First-principles data

Formula & Symmetry & Method & Result \\
\hline
Ca$_3$Pd$_8$Cu & No. 160 & DFT (r2SCAN) & per-atom electron population of the occupied Pd(4d) states 9.5; occupied Pd 4d band center relative to the Fermi level -2.73 eV; per-atom electron population of the occupied Cu(3d) states 9.9; occupied Cu 3d band center relative to the Fermi level -1.97 eV \\
La$_2$FeC & No. 71 & r²SCAN+rVV10 & shear modulus μ 21.0 GPa; E 54.5 GPa; Poisson's coefficient ν 0.30; mass per unit volume 5.65 g/cm³; bulk modulus B 39.7 GPa; universal anisotropy index A^U 4.6 \\
PuBr3F & P1 & r²SCAN+rVV10 & effective density of states in the valence band at 300 K 2.1e+20 per cm³; E(VB) − E(VB−1) in the spin channel of the valence-band maximum 0.05 eV; energy separation between the spin-up and spin-down valence-band maxima 0.14 eV \\
In$_2$AlF$_5$ & No. 15 & r²SCAN+rVV10 & average partial charge on indium by Bader partitioning 0.88 e; average partial charge on aluminum by Bader partitioning 2.64 e; average partial charge on fluorine by Bader partitioning -0.88 e \\
C$_9$H$_{10}$NO$_{12}$Pr & No. 2 & r²SCAN+rVV10 shifted to the HSE06 gap & n(0) 1.73; electronic contribution to the dielectric constant 2.99; index of refraction at 589 nm 1.76; double refraction at long wavelengths 0.212; Δn at 589 nm 0.239; Abbe number (ν$_d$) 29 \\
ZnCrF$_6$ & No. 148 & hybrid DFT (HSE06) & theoretical minimum direct energy gap 3.20 eV \\
CaPb & No. 123 & DFT (r2SCAN) & hyperbolic bandwidth 0.06 eV; interband ε$_2$ averaged over 800–2500 nm 16 \\
MgTi$_5$Co$_4$ & No. 123 & DFT (r2SCAN) & electronic DOS at the Fermi energy 0.54 per eV per atom \\